DFT results

With DFT (r2SCAN), we obtain for YSbS3 (space group P21/m) a formation energy per atom of -1.34 eV/atom.
With PBEsol+D3, we obtain for CaMg3O4 (space group Cmmm, no. 65) a calculated energy gap of 4.01 eV.